Simulation summary

At the r²SCAN+SOC level, BaMgZrSe4 [P4/nbm] (+2.4% biaxial strain in the (001) plane) shows a computed bandgap of 2.80 eV.

According to BEEF-vdW, NiPtIrTa [I4̄m2] has an E_form of -0.55 eV atom⁻¹.